| Compound | System | Functional | Remark | ΔE vs. bulk rutile (P42/mnm) [meV per cation] | Parent-crystal energy referenced to the bulk P42/mnm rutile phase [meV per cation] |
|---|---|---|---|---|---|
| freestanding (210)-oriented brookite (Pbca) TiO2 film 5 cation layers thick | indexing cell: 9.2 × 5.4 × 5.1 Å, adsorbates: none | one-shot HSE06 on r2SCAN+rVV10 orbitals and geometries | not checked against measurements; these methods wrongly put other TiO2 phases below rutile | 135.1 | -42.7 |